Calculations on an O vacancy (charge +1; the missing O was bonded to 1 In, 1 Ga and 2 Zn; nearest metals Ga at 1.8 Å, Zn at 2.1 Å, Zn at 2.1 Å, In at 2.7 Å and In at 3.2 Å) in amorphous InGaZnO4 with HSE06 on r²SCAN geometries (remark: not checked against measurements; a learned potential made the glass; this form is never the stable one in HSE06) yield a standard deviation of the whole ESR pattern from In, Ga and H hyperfine splittings of 50.2 mT, a standard deviation of the whole ESR pattern from In, Ga and H hyperfine splittings (without the nucleus that adds most) of 8.1 mT and a participation ratio of the spin (as a share of a cell of about 170 atoms) of 0.046.